Calculated properties

monoclinic Y₆PdSe₂S₃ (C2/m)
functional: r2SCAN
unscreened Drude plasma frequency ħω_p: 2.74 eV
lowest of the three principal unscreened plasma energies: 2.11 eV
ħω of the lowest plasmon: 12.61 eV
quasi-static Q_LSPR (−ε_1/ε_2) at 633 nm: 0.72
total solar absorptance of an opaque surface: 46 %
visible light transmittance of a 10 nm film: 58 %

monoclinic intermetallic MgBi₂ (C2/m)
functional: r2SCAN+rVV10
bulk modulus B: 35 GPa